Simulation summary

LC-ωPBE-D3(BJ)/SMD//B3LYP-D4 predicts that the aqueous cleavage of the Sn-O bond of Sn(OH)3-OZn(OH)(H2O)2 (a cluster model of an oxide of In, Ga, Zn or Sn, such as IGZO or ITO) by H2O2 (keeping its O-O bond) (3 extra explicit H2O, [etchant] = 1 M, incoming ligand coordinates to the metal first) (remark: this method missed its lab check; includes the metal's uptake of water; the metal may hold too few waters; forms with a further bridge, which can be much lower, were left out) has a complexation free energy at 25 °C (reactant complex minus separated reactants) of -87.8 kJ/mol, a G(TS1) − G(separated reactants) for Sn–O bond formation with H transfer at 25 °C of -51.1 kJ/mol, a G_rel of the 1st intermediate (intact bond, new metal-bound group other than H2O, T = 25 °C, referenced to separated reactants) of -97.4 kJ/mol, a free energy at 25 °C of the second activated complex (2 hydrogen transfers) relative to the sum of the individual reactant free energies of -43.0 kJ/mol, a ΔG(IM2) relative to isolated reactants (bond unbroken, new metal-bound group other than H₂O, T = 25 °C) of -48.4 kJ/mol and a ΔG(TS3, Sn–O cleavage) vs. separated reactants at 25 °C of -44.2 kJ/mol.
HSE06 at r²SCAN's lattice predicts that the complex formed by nitrogen on the oxygen site and an indium vacancy (NO–VIn) in IGZO (InGaZnO4) [P2/m] (Ga and Zn ordered in rows, charge +2, C1 symmetry, local vibrational mode: the 3rd highest of 3) (remark: its lab check passed, but had no case like this) has a mode frequency (harmonic) of 886 1/cm.
optB88-vdW//rev-vdW-DF2 predicts that the elementary step BBB* → B2* + B* on the Si-terminated (011) surface of PtSi (axes b < a < c) (remark: not checked against measurements) has a reaction energy for separately adsorbed reactants and products of 1.12 eV.
B2GP-PLYP-D3(BJ)//ωB97X-D3(BJ) gives the reaction WOI(g) + e⁻ → WI(g) + O⁻(g) (remark: not checked against measurements) a thermochemical reaction threshold ΔE(0 K) of 6.33 eV.